Calculations on rhombohedral WTl6O12 [#148] with HSE yield an enthalpy of formation of -0.94 eV/atom.
Calculations on In5GaAlN7 [R3m] (-1% uniaxial strain along [0001]) with r²SCAN yield an E_strain of 1.485 meV per atom and a stress along the uniaxial loading direction (positive for tension) of -3.843 GPa.
With GGA-PBEsol, we obtain for tetragonal ordered La3Ga0.75Al0.25 [#123] an enthalpy of formation of -0.27 eV/atom.
Calculations on CuNCO [Cm] with r²SCAN yield an atomic volume of 13.3 Å³ per atom.
With r²SCAN, we obtain for tetragonal Ru6MnTa [#123] (remark: doubtful) a crystal density of 12.38 g/cm3, an average nearest-neighbor distance of 2.650 Å, a lattice constant a of 5.432 Å, a lattice constant c of 3.829 Å and a mean bond length between the Ru site and its 12 nearest neighbours of 2.714 Å.
Calculations on tetragonal CrMo8 [#139] (+1% isotropic strain within the (001) plane) with r²SCAN yield a strain component in the direction normal to (001) of -0.601 %.
With r²SCAN, we obtain for Zr2MoSb [P4/mmm] an enthalpy of formation of -0.40 eV/atom.
With SevenNet-l3i5 (machine-learned potential), we obtain for monoclinic Sn3Mg2O8 [#12] an atomic volume of 12.9 Å³ per atom.